tetragonal Sr(PF<sub>6</sub>)F [P42<sub>1</sub>2] by r²SCAN => net spin moment 0.00 μB/atom
orthorhombic CaIrIn<sub>4</sub> [Pmma] by PBEsol, quasi-harmonic to first order => α<sub>L</sub> (directional mean, 300 K, PBEsol) 13.9 ppm/°C, linear thermal expansivity α averaged from 300 K to 1000 K using the PBEsol functional 14.3 ppm/°C, GGA-PBEsol mean Grüneisen coefficient at room temperature 1.69, PBEsol temperature derivative of pressure at constant volume at room temperature 3.00 MPa/K